Crystal & Symmetry & Method & Result \\
\hline
trigonal MgSnTe₂ & #156 & r²SCAN+rVV10 & volume 33.7 Å³ per atom \\
orthorhombic NaTl₂SnBr₅ & #36 & r²SCAN+rVV10 & mean Bader charge (Na) 0.88 e; mean Bader charge (Tl) 0.69 e; mean Bader charge (Sn) 1.16 e; mean Bader charge (Br) -0.68 e \\
LiAlTeSe & Cc & r²SCAN+rVV10 & band centre from the valence band top (filled shells, Se 4p) -2.23 eV \\
YSc2Rh9 & R-3m & r2SCAN meta-GGA & states at the Fermi level per eV per atom of its element (Y 4d) 0.40; states at the Fermi level per eV per atom of its element (Sc 3d) 0.28; states at the Fermi level per eV per atom of its element (Rh 4d) 1.00 \\
tetragonal MgTiMoO₆ & #102 & r2SCAN meta-GGA & quadrupole coupling size (Ti) 4.72 MHz; highest NQR line (Ti) 0.956 MHz; field gradient Vzz (Mo) -2.50 ×10²¹ V/m²; field gradient's asymmetry (Mo) 0.61; quadrupole coupling size (Mo) 1.33 MHz; highest NQR line (Mo) 0.375 MHz \\
orthorhombic Cs₃HgSn₄ & #59 & r2SCAN meta-GGA & nearest neighbours (Hg–Sn) 2.88 Å; nearest neighbours (Cs–Hg) 3.85 Å \\
orthorhombic Mg₂NiPdGe₂ & #72 & r2SCAN meta-GGA & nearest neighbours (Ni–Ge) 2.41 Å; nearest neighbours (Pd–Ge) 2.58 Å; nearest neighbours (Mg–Ge) 2.74 Å \\
monoclinic Mg₁₇IrAl₁₁ & #8 & r2SCAN meta-GGA & nearest neighbours (Ir–Al) 2.51 Å; nearest neighbours (Al–Al) 2.65 Å; nearest neighbours (Mg–Ir) 2.77 Å; nearest neighbours (Mg–Al) 2.83 Å; nearest neighbours (Mg–Mg) 2.94 Å \\
monoclinic AgSb₃S₅ & #12 & r²SCAN shifted to the HSE06 gap & computed onset above band gap 0.33 eV; onset of direct absorption at 10 per μm 1.58 eV; direct absorption at 589 nm 35 per μm; efficiency of an ideal solar cell 0.5 μm thick by direct absorption 18.2 % \\
monoclinic In₃Te₂Se₂ & #12 & r²SCAN+rVV10 & permittivity at 633 nm (ε1) 7.7; permittivity at 633 nm (ε2) 7.5 \\
triclinic C₁₀H₁₂ClNO₃S & #2 & r²SCAN+rVV10 & mean electron mass 4.70 electron masses \\
triclinic Ti₃O₅(SO₃) & #1 & r²SCAN+U shifted to the HSE06 gap & onset of direct absorption at 1 per μm 3.70 eV; computed onset above band gap 0.15 eV; onset of direct absorption at 10 per μm 3.93 eV; direct absorption at 589 nm 0.00 per μm; efficiency of an ideal solar cell 0.5 μm thick by direct absorption 0.5 % \\
ScNbAs2 & R3m & r2SCAN meta-GGA & permittivity at 633 nm (ε1) 10; permittivity at 633 nm (ε2) 17 \\
tetragonal TaNb₄Cu₄Si₄ & #87 & r2SCAN meta-GGA & nearest neighbours (Cu–Si) 2.32 Å; nearest neighbours (Nb–Si) 2.60 Å; nearest neighbours (Ta–Si) 2.64 Å \\
rhombohedral Sc₄CuAu₃ & #166 & r2SCAN meta-GGA & permittivity at 633 nm (ε1) -3.3; permittivity at 633 nm (ε2) 6.0 \\
tetragonal Mg₂Pt₂In & #127 & r2SCAN meta-GGA & unscreened plasma energy of free electrons 5.61 eV; least unscreened plasma energy over polarisations 4.47 eV; lowest plasmon 11.99 eV; plasmonic quality −ε1/ε2 at 633 nm 1.1; sunlight absorbed by an opaque piece 27 %; daylight through a 10 nm film 26 % \\